compound, space group, case, functional, result
ordered W0.5Mo0.5Se2, Pmmn, "ultrathin sheet, thickness 1 layer", PBE0@PBE, ionization energy 5.72 eV
Pb5Se3Te2, C2/m, "(100) surface, 12.7 Å film", PBEsol, E_surf 0.40 J/m²